Compound; Symmetry; Functional; Result
Ni₅Si₃; P6₃/mcm; r²SCAN; "density 7.05 g/cc; signed distance to the hull of all other phases (positive above) 38 meV/atom; cohesive energy (E_coh) 5.14 eV/atom; total DOS at the Fermi energy 0.38 per eV per atom"
CsNaSe; P4/nmm; r2SCAN+rVV10; energy difference (half-Heusler minus reference structure) 257 meV/atom
(110)-oriented Co₂MnSi surface; Imm2; r²SCAN; surface energy γ 2.2 J m⁻²
Mn₂V₃O₈; Pca2₁; r2SCAN+U; V/N 11 Å³/atom